DFT results

Compound  Case  Method  Remark  Result
amorphous Ga-Zn oxide (Ga:Zn = 5:1)  O atom (of a hydroxyl; neighbours Ga at 1.86 Å (which has 5 O), Ga at 1.94 Å (5 O); H at 0.997 Å; 1.0 Å from the defect) at interstitial H (charge +1; as a hydroxyl; nearest metals Ga at 2.3 Å, Ga at 2.3 Å, Ga at 2.5 Å, Ga at 3.3 Å and Ga at 3.3 Å), 1 eV broadening, energy scale calibrated to ZnO's measured peak  LAK with a full core hole on r2SCAN geometries  not checked against measurements; a learned potential made the glass  cross section at the 1st of 4 maxima in the O K-edge NEXAFS spectrum 1.05 Mb; O K-edge absorption cross section at the 2nd of 4 peaks 1.04 Mb; absolute height of the 3rd of 4 oxygen K-edge absorption peaks 1.01 Mb; peak absorption cross section σ_peak at the oxygen K edge (4th peak out of 4) 0.44 Mb
non-crystalline In–Ga–Zn oxide with [In]:[Ga]:[Zn] = 1:2:1  O atom (neighbours Ga at 1.82 Å (which has 4 O), Ga at 1.88 Å (4 O), In at 2.15 Å (5 O)), undefected host, quenched structure no. 7, broadening width 1 eV, energies corrected to reproduce the experimental peak in ZnO  r2SCAN with a full core hole  not checked against measurements; a learned potential made the glass  cross section at the 1st of 4 maxima in the O K-edge NEXAFS spectrum 1.08 Mb; O K-edge absorption cross section at the 2nd of 4 peaks 0.91 Mb; absolute height of the 3rd of 4 oxygen K-edge absorption peaks 0.76 Mb; peak absorption cross section σ_peak at the oxygen K edge (4th peak out of 4) 0.40 Mb
amorphous Ga-Zn-O with Ga:Zn = 2:1  O atom (neighbours Ga at 1.82 Å (which has 4 O), Ga at 1.89 Å (5 O), Ga at 2.00 Å (5 O)), undefected host, quenched structure no. 8, broadening width 1 eV, energies corrected to reproduce the experimental peak in ZnO  r2SCAN with half a core hole  not checked against measurements; a learned potential made the glass  cross section at the 1st of 3 maxima in the O K-edge NEXAFS spectrum 0.99 Mb; O K-edge absorption cross section at the 2nd of 3 peaks 0.75 Mb; absolute height of the 3rd of 3 oxygen K-edge absorption peaks 0.97 Mb
amorphous In-Zn-O with In:Zn = 1:2  O atom (neighbours Zn at 1.89 Å (which has 3 O), Zn at 1.96 Å (4 O), Zn at 2.00 Å (4 O), Zn at 2.05 Å (4 O); 3.11 Å from the defect) at an O vacancy (charge 0; the missing O was bonded to 2 In and 2 Zn; nearest metals In at 1.5 Å, Zn at 1.9 Å, Zn at 2.4 Å, In at 2.5 Å and Zn at 2.9 Å), broadened by 1 eV, energy scale aligned to the experimental peak of ZnO  LAK with a full core hole on r2SCAN geometries  not checked against measurements; a learned potential made the glass; includes a lasting rearrangement of the glass  cross section at the 1st of 4 maxima in the O K-edge NEXAFS spectrum 0.84 Mb; O K-edge absorption cross section at the 2nd of 4 peaks 1.09 Mb; absolute height of the 3rd of 4 oxygen K-edge absorption peaks 0.45 Mb; peak absorption cross section σ_peak at the oxygen K edge (4th peak out of 4) 0.37 Mb
amorphous Ga-Zn-O with Ga:Zn = 1:2  O atom (neighbours Ga at 1.87 Å (which has 4 O), Zn at 1.99 Å (4 O), Zn at 2.12 Å (4 O), Zn at 2.16 Å (4 O)), undefected host, quenched structure no. 1, broadening width 1 eV, energies corrected to reproduce the experimental peak in ZnO  r2SCAN with half a core hole  not checked against measurements; a learned potential made the glass  cross section at the 1st of 2 maxima in the O K-edge NEXAFS spectrum 1.48 Mb; O K-edge absorption cross section at the 2nd of 2 peaks 0.58 Mb
amorphous In-Ga-Zn oxide (In:Ga:Zn = 1:3:2)  O atom (neighbours Ga at 1.89 Å (which has 5 O), Zn at 1.99 Å (4 O), Zn at 1.99 Å (4 O), Zn at 2.00 Å (4 O)), defect-free, quenched sample 8, 1 eV broadening, energy scale calibrated to ZnO's measured peak  LAK with a full core hole on r2SCAN geometries  not checked against measurements; a learned potential made the glass  cross section at the 1st of 2 maxima in the O K-edge NEXAFS spectrum 0.95 Mb; O K-edge absorption cross section at the 2nd of 2 peaks 1.24 Mb
amorphous In-Zn oxide (In:Zn = 2:1)  O atom (neighbours Zn at 1.98 Å (which has 4 O), In at 2.11 Å (5 O), Zn at 2.14 Å (4 O), In at 2.19 Å (5 O)), defect-free, quenched sample 8, 1 eV broadening, energy scale calibrated to ZnO's measured peak  r2SCAN with half a core hole  not checked against measurements; a learned potential made the glass  cross section at the 1st of 3 maxima in the O K-edge NEXAFS spectrum 1.02 Mb; O K-edge absorption cross section at the 2nd of 3 peaks 1.06 Mb; absolute height of the 3rd of 3 oxygen K-edge absorption peaks 0.84 Mb
non-crystalline In–Ga–Zn oxide with [In]:[Ga]:[Zn] = 2:3:1  O atom (neighbours Ga at 1.79 Å (which has 4 O), In at 2.09 Å (6 O); 3.47 Å from the defect) at an O vacancy (charge +2; the missing O was bonded to 1 In, 1 Ga and 1 Zn; nearest metals In at 2.8 Å, Zn at 2.9 Å, Ga at 3.1 Å, In at 3.3 Å and Ga at 3.5 Å), broadened by 1 eV, energy scale aligned to the experimental peak of ZnO  r2SCAN with half a core hole  not checked against measurements; a learned potential made the glass; includes a lasting rearrangement of the glass  cross section at the 1st of 3 maxima in the O K-edge NEXAFS spectrum 1.25 Mb; O K-edge absorption cross section at the 2nd of 3 peaks 0.94 Mb; absolute height of the 3rd of 3 oxygen K-edge absorption peaks 0.50 Mb
amorphous Ga-Zn-O with Ga:Zn = 1:5  O atom (neighbours Zn at 1.91 Å (which has 4 O), Zn at 1.92 Å (4 O), Zn at 2.06 Å (4 O), Zn at 2.08 Å (5 O)), undefected host, quenched structure no. 5, broadening width 1 eV, energies corrected to reproduce the experimental peak in ZnO  r2SCAN with a full core hole  not checked against measurements; a learned potential made the glass  cross section at the 1st of 2 maxima in the O K-edge NEXAFS spectrum 0.97 Mb; O K-edge absorption cross section at the 2nd of 2 peaks 0.82 Mb
low-density amorphous InGaZnO₄ (5.24 g/cm³)  O atom (neighbours Ga at 1.92 Å (which has 3 O), Zn at 1.93 Å (3 O), Zn at 1.94 Å (4 O), Zn at 2.08 Å (4 O); 2.83 Å from the defect) at an O vacancy (charge 0; the missing O was bonded to 2 Ga and 1 Zn; nearest metals Ga at 1.5 Å, Ga at 1.6 Å, Zn at 1.9 Å, Zn at 3.1 Å and Ga at 3.7 Å), broadened by 1 eV, energy scale aligned to the experimental peak of ZnO  LAK with a full core hole on r2SCAN geometries  not checked against measurements; a learned potential made the glass  cross section at the 1st of 4 maxima in the O K-edge NEXAFS spectrum 1.06 Mb; O K-edge absorption cross section at the 2nd of 4 peaks 0.83 Mb; absolute height of the 3rd of 4 oxygen K-edge absorption peaks 0.56 Mb; peak absorption cross section σ_peak at the oxygen K edge (4th peak out of 4) 0.45 Mb
amorphous In-Ga-O with In:Ga = 1:5  O atom (neighbours Ga at 1.87 Å (which has 5 O), Ga at 1.96 Å (5 O), Ga at 1.99 Å (5 O)), undefected host, quenched structure no. 4, broadening width 1 eV, energies corrected to reproduce the experimental peak in ZnO  LAK with a full core hole on r2SCAN geometries  not checked against measurements; a learned potential made the glass  cross section at the 1st of 3 maxima in the O K-edge NEXAFS spectrum 1.27 Mb; O K-edge absorption cross section at the 2nd of 3 peaks 0.83 Mb; absolute height of the 3rd of 3 oxygen K-edge absorption peaks 0.39 Mb
glassy Ga₂O₃  O atom (neighbours Ga at 1.91 Å (which has 5 O), Ga at 1.93 Å (5 O), Ga at 1.94 Å (5 O)), undefected host, quenched structure no. 5, broadening width 1 eV, energies corrected to reproduce the experimental peak in ZnO  LAK with a full core hole on r2SCAN geometries  not checked against measurements; a learned potential made the glass  cross section at the 1st of 4 maxima in the O K-edge NEXAFS spectrum 1.10 Mb; O K-edge absorption cross section at the 2nd of 4 peaks 0.63 Mb; absolute height of the 3rd of 4 oxygen K-edge absorption peaks 0.50 Mb; peak absorption cross section σ_peak at the oxygen K edge (4th peak out of 4) 0.49 Mb
amorphous In-Ga-O with In:Ga = 3:1  O atom (neighbours Ga at 1.94 Å (which has 5 O), In at 2.05 Å (6 O), In at 2.09 Å (6 O)), undefected host, quenched structure no. 7, broadening width 1 eV, energies corrected to reproduce the experimental peak in ZnO  r2SCAN with half a core hole  not checked against measurements; a learned potential made the glass  cross section at the 1st of 3 maxima in the O K-edge NEXAFS spectrum 0.98 Mb; O K-edge absorption cross section at the 2nd of 3 peaks 0.69 Mb; absolute height of the 3rd of 3 oxygen K-edge absorption peaks 1.33 Mb
amorphous In-Ga-Zn oxide (In:Ga:Zn = 2:1:3)  O atom (neighbours Zn at 1.95 Å (which has 4 O), Zn at 2.02 Å (4 O), In at 2.14 Å (5 O), In at 2.35 Å (5 O)), defect-free, quenched sample 2, 1 eV broadening, energy scale calibrated to ZnO's measured peak  r2SCAN with a full core hole  not checked against measurements; a learned potential made the glass  cross section at the 1st of 2 maxima in the O K-edge NEXAFS spectrum 1.17 Mb; O K-edge absorption cross section at the 2nd of 2 peaks 0.53 Mb
amorphous Ga-Zn-O with Ga:Zn = 1:1  O atom (neighbours Ga at 1.85 Å (which has 4 O), Ga at 1.87 Å (4 O), Zn at 2.00 Å (3 O), Zn at 2.43 Å (4 O); 3.48 Å from the defect) at an O vacancy (charge 0; the missing O was bonded to 2 Ga and 1 Zn; nearest metals Ga at 1.4 Å, Zn at 1.8 Å, Ga at 2.1 Å, Ga at 3.3 Å and Zn at 3.3 Å), broadened by 1 eV, energy scale aligned to the experimental peak of ZnO  r2SCAN with half a core hole  not checked against measurements; a learned potential made the glass  O K-edge peak absorption cross section (single peak) 1.30 Mb
non-crystalline In–Ga–Zn oxide with [In]:[Ga]:[Zn] = 1:1:2  O atom (neighbours Ga at 1.94 Å (which has 4 O), In at 2.10 Å (5 O), In at 2.16 Å (6 O); 1.68 Å from the defect) at an O vacancy (charge +2; the missing O was bonded to 4 In; nearest metals In at 2.3 Å, In at 2.4 Å, In at 2.4 Å, Zn at 2.8 Å and In at 3.3 Å), broadened by 1 eV, energy scale aligned to the experimental peak of ZnO  r2SCAN with half a core hole  not checked against measurements; a learned potential made the glass; includes a lasting rearrangement of the glass  cross section at the 1st of 3 maxima in the O K-edge NEXAFS spectrum 0.95 Mb; O K-edge absorption cross section at the 2nd of 3 peaks 0.97 Mb; absolute height of the 3rd of 3 oxygen K-edge absorption peaks 0.48 Mb
amorphous In-Zn-O with In:Zn = 1:5  O atom (neighbours Zn at 1.90 Å (which has 3 O), Zn at 1.98 Å (4 O), Zn at 2.02 Å (4 O), In at 2.44 Å (6 O); 2.45 Å from the defect) at an O vacancy (charge +2; the missing O was bonded to 4 Zn; nearest metals Zn at 2.0 Å, Zn at 2.1 Å, Zn at 2.3 Å, Zn at 2.5 Å and Zn at 3.3 Å), broadened by 1 eV, energy scale aligned to the experimental peak of ZnO  LAK with a full core hole on r2SCAN geometries  not checked against measurements; a learned potential made the glass; includes a lasting rearrangement of the glass  cross section at the 1st of 3 maxima in the O K-edge NEXAFS spectrum 0.86 Mb; O K-edge absorption cross section at the 2nd of 3 peaks 0.91 Mb; absolute height of the 3rd of 3 oxygen K-edge absorption peaks 0.35 Mb
amorphous In-Ga-Zn oxide (In:Ga:Zn = 3:2:1)  O atom (of a hydroxyl; neighbours Ga at 1.87 Å (which has 4 O), In at 2.07 Å (6 O); H at 1.019 Å; 1.02 Å from the defect) at interstitial H (charge +1; as a hydroxyl; nearest metals Ga at 2.4 Å, In at 2.6 Å, In at 2.9 Å, In at 2.9 Å and In at 3.1 Å), 1 eV broadening, energy scale calibrated to ZnO's measured peak  r2SCAN with half a core hole  not checked against measurements; a learned potential made the glass; includes a lasting rearrangement of the glass  cross section at the 1st of 3 maxima in the O K-edge NEXAFS spectrum 0.68 Mb; O K-edge absorption cross section at the 2nd of 3 peaks 0.90 Mb; absolute height of the 3rd of 3 oxygen K-edge absorption peaks 1.58 Mb
amorphous In-Zn-O with In:Zn = 1:1  O atom (of a hydroxyl; neighbours Zn at 2.13 Å (which has 4 O), In at 2.24 Å (6 O), In at 2.40 Å (5 O); H at 0.990 Å; 0.99 Å from the defect) at interstitial H (charge +1; as a hydroxyl; nearest metals Zn at 2.2 Å, In at 2.6 Å, In at 2.7 Å, In at 2.7 Å and In at 2.9 Å), broadened by 1 eV, energy scale aligned to the experimental peak of ZnO  LAK with a full core hole on r2SCAN geometries  not checked against measurements; a learned potential made the glass  cross section at the 1st of 2 maxima in the O K-edge NEXAFS spectrum 0.91 Mb; O K-edge absorption cross section at the 2nd of 2 peaks 1.22 Mb
amorphous In-Ga-O with In:Ga = 2:1  O atom (of a hydroxyl; neighbours In at 2.26 Å (which has 6 O), In at 2.32 Å (6 O); H at 0.973 Å; 0.97 Å from the defect) at interstitial H (charge +1; as a hydroxyl; nearest metals In at 2.5 Å, Ga at 2.6 Å, In at 2.6 Å, Ga at 2.8 Å and In at 2.8 Å), broadened by 1 eV, energy scale aligned to the experimental peak of ZnO  LAK with a full core hole on r2SCAN geometries  not checked against measurements; a learned potential made the glass  cross section at the 1st of 2 maxima in the O K-edge NEXAFS spectrum 1.29 Mb; O K-edge absorption cross section at the 2nd of 2 peaks 0.88 Mb
non-crystalline In–Ga–Zn oxide with [In]:[Ga]:[Zn] = 2:1:1  O atom (neighbours Ga at 1.89 Å (which has 3 O), Zn at 1.98 Å (4 O), In at 2.09 Å (5 O); 2.6 Å from the defect) at an O vacancy (charge 0; the missing O was bonded to 2 In and 1 Ga; nearest metals Ga at 1.6 Å, In at 1.7 Å, In at 2.2 Å, Zn at 3.8 Å and In at 3.9 Å), broadened by 1 eV, energy scale aligned to the experimental peak of ZnO  LAK with a full core hole on r2SCAN geometries  not checked against measurements; a learned potential made the glass  cross section at the 1st of 4 maxima in the O K-edge NEXAFS spectrum 0.67 Mb; O K-edge absorption cross section at the 2nd of 4 peaks 0.80 Mb; absolute height of the 3rd of 4 oxygen K-edge absorption peaks 0.92 Mb; peak absorption cross section σ_peak at the oxygen K edge (4th peak out of 4) 0.44 Mb
amorphous In-Ga-Zn oxide (In:Ga:Zn = 3:1:1)  mean spectrum of 8 random O atoms, defect-free, quenched sample 6, 1 eV broadening, energy scale calibrated to ZnO's measured peak  LAK with a full core hole on r2SCAN geometries  not checked against measurements; a learned potential made the glass  cross section at the 1st of 2 maxima in the O K-edge NEXAFS spectrum 1.08 Mb; O K-edge absorption cross section at the 2nd of 2 peaks 0.76 Mb
non-crystalline In–Ga–Zn oxide with [In]:[Ga]:[Zn] = 1:3:6  O atom (neighbours Ga at 1.80 Å (which has 4 O), Zn at 1.89 Å (4 O), Zn at 1.95 Å (4 O)), undefected host, quenched structure no. 8, broadening width 1 eV, energies corrected to reproduce the experimental peak in ZnO  LAK with a full core hole on r2SCAN geometries  not checked against measurements; a learned potential made the glass  cross section at the 1st of 5 maxima in the O K-edge NEXAFS spectrum 1.03 Mb; O K-edge absorption cross section at the 2nd of 5 peaks 0.88 Mb; absolute height of the 3rd of 5 oxygen K-edge absorption peaks 0.53 Mb; peak absorption cross section σ_peak at the oxygen K edge (4th peak out of 5) 0.42 Mb; peak absorption cross section σ_peak at the oxygen K edge (5th peak out of 5) 0.41 Mb
amorphous In-Ga-O with In:Ga = 1:1  O atom (neighbours In at 2.15 Å (which has 5 O), In at 2.15 Å (6 O), In at 2.15 Å (5 O)), undefected host, quenched structure no. 6, broadening width 1 eV, energies corrected to reproduce the experimental peak in ZnO  r2SCAN with half a core hole  not checked against measurements; a learned potential made the glass  cross section at the 1st of 3 maxima in the O K-edge NEXAFS spectrum 1.30 Mb; O K-edge absorption cross section at the 2nd of 3 peaks 1.06 Mb; absolute height of the 3rd of 3 oxygen K-edge absorption peaks 0.81 Mb